First-principles data

With MACE-MPA-0 (machine-learned potential), we obtain for an arsenic atom occupying an aluminum lattice site (next to 1 N) in Al8C3N4 (R-3m) (1 out of 24) a substitution energy of 3.5 eV.
With HSE06, we obtain for a tin atom occupying a sulfur lattice site (site 1 of 2) in 4H-ZnS (1 out of 16) (remark: doubtful: it includes the strain energy of another functional's geometry) a substitution energy of 4.9 eV.
Calculations on C substituting for B in FeNiB (Pnma) (1 in 8) with r2SCAN+rVV10 yield a substitution energy of 1.7 eV.
With r2SCAN+SOC, we obtain for a tin atom occupying a bismuth lattice site in AuBiOS (Cmme) (1 out of 8) (remark: doubtful: it includes the strain energy of another functional's geometry) a substitution energy of -0.2 eV.
With r2SCAN+rVV10, we obtain for a tantalum atom occupying a cadmium lattice site in Cu2CdSiS4 (Pmn21) (1 out of 4) a substitution energy of 2.6 eV.
Calculations on a phosphorus atom occupying a sulfur lattice site (site 5 of 7) in Ta2W2S7Te (P3m1) (1 out of 21) with BEEF-vdW (remark: doubtful: it includes the strain energy of another functional's geometry) yield a substitution energy of 2.0 eV.
Calculations on Sb substituting for Hg in BeHgS2 (R3m) (1 in 13) with PBEsol (remark: doubtful) yield a substitution energy of 1.1 eV.
With HSE06, we obtain for an indium atom occupying a germanium lattice site (next to 4 Ge) in Ge3Si (Pmm2) (1 out of 24) a substitution energy of 1.0 eV.
With PBEsol, we obtain for an antimony atom occupying a sulfur lattice site in Rb2TaSCl5 (I4mm) (1 out of 4) a substitution energy of 3.7 eV.
Calculations on Ge substituting for Ga (site 3 of 4) in Ga2AsSb (Pmn21) (1 in 16) with r2SCAN (remark: doubtful) yield a substitution energy of 1.4 eV.
Calculations on S substituting for Se (site 2 of 3) in Ba2GeSe4 (P21/m) (1 in 16) with optB88-vdW (remark: doubtful: it includes the strain energy of another functional's geometry) yield a substitution energy of -0.3 eV.
With MACE-MPA-0 (machine-learned potential), we obtain for a gold atom occupying a gallium lattice site in CaZn2GaSi (I-4m2) (1 out of 5) a substitution energy of -0.3 eV.
Calculations on a lead atom occupying an arsenic lattice site (4-fold site) in Ca2TiRh4As3 (P-4m2) (1 out of 9) with PBEsol yield a substitution energy of 1.8 eV.
Calculations on a vanadium atom occupying a niobium lattice site in NbS (P3m1) (1 out of 18) with MS1 (remark: doubtful: it includes the strain energy of another functional's geometry) yield a substitution energy of 0.2 eV.
Calculations on a silver atom occupying a palladium lattice site in LaYPd2 (P4/mmm) (1 out of 16) with PBEsol yield a substitution energy of 1.0 eV.
Calculations on a sodium atom occupying a tantalum lattice site in CuAl2-type Ta2Ni (1 out of 16) with PET-OMat-S (machine-learned potential) yield a substitution energy of 3.4 eV.
Calculations on a magnesium atom occupying an iron lattice site in Cs4Fe2O5 (C2/c) (1 out of 8) with r2SCAN+rVV10 (remark: not the ground state; doubtful: it includes the strain energy of another functional's geometry) yield a substitution energy of -1.4 eV.
Calculations on Tl substituting for In in InGaSe2 (Pmma) (1 in 8) with vdW-DF-C09 (remark: doubtful: it includes the strain energy of another functional's geometry) yield a substitution energy of 0.7 eV.
With r2SCAN, we obtain for V substituting for Ga in MnGaGe (P4/nmm) (1 in 8) (remark: doubtful) a substitution energy of -0.3 eV.
Calculations on Sc substituting for Ba in Ba2Nb5O9 (P4/mmm) (1 in 4) with MACE-MPA-0 (machine-learned potential) yield a substitution energy of 1.9 eV.
Calculations on a cadmium atom occupying a zinc lattice site in LaAuZnAs2 (P3m1) (1 out of 9) with PBEsol yield a substitution energy of 0.0 eV.
Calculations on a titanium atom occupying a tin lattice site in MgTl2SnS4 (I-42m) (1 out of 4) with PET-OMat-S (machine-learned potential) yield a substitution energy of -2.3 eV.
With PBEsol, we obtain for a zirconium atom occupying an yttrium lattice site (next to 3 S, 1 Se and 2 Si) in Y4SiSeS2 (P2/m) (1 out of 16) a substitution energy of 1.0 eV.
Calculations on a gold atom occupying a cobalt lattice site (next to 6 Al and 6 Co) in TiCo2Al2 (R3m) (1 out of 14) with PBEsol yield a substitution energy of -0.1 eV.
Calculations on a mercury atom occupying a gallium lattice site (site 4 of 5) in InGa5As3Sb3 (P1) (1 out of 20) with SOGGA (remark: doubtful) yield a substitution energy of 0.9 eV.
With rev-vdW-DF2, we obtain for Bi substituting for Te (6-fold site) in As2Te3 (P-1) (1 in 21) (remark: doubtful: it includes the strain energy of another functional's geometry) a substitution energy of 0.8 eV.
Calculations on Mn substituting for Zr in ZrO2 (P42/nmc) (1 in 8) with PBEsol yield a substitution energy of 6.4 eV.
Calculations on Sb substituting for S (site 2 of 3) in a sheet of Sn2S3Te (1 in 18) with PET-OMat-S (machine-learned potential) yield a substitution energy of 1.1 eV.
Calculations on a zirconium atom occupying a tantalum lattice site in TaFe4Zn (F-43m) (1 out of 4) with r2SCAN yield a substitution energy of -0.3 eV.
Calculations on Al substituting for Ge (site 2 of 2) in SnGeTe2 (Pm) (1 in 8) with r2SCAN+rVV10+SOC (remark: doubtful: it includes the strain energy of another functional's geometry) yield a substitution energy of -0.2 eV.
Calculations on a selenium atom occupying an oxygen lattice site (site 1 of 5) in BaMgTe2O7 (Ama2) (1 out of 28) with MACE-MPA-0 (machine-learned potential) yield a substitution energy of 3.2 eV.
Calculations on Sn substituting for In (next to 12 Cu, 3 Hf and 1 In) in HfCu8In3 (Cm) (1 in 9) with optPBE-vdW (remark: doubtful: it includes the strain energy of another functional's geometry) yield a substitution energy of 0.3 eV.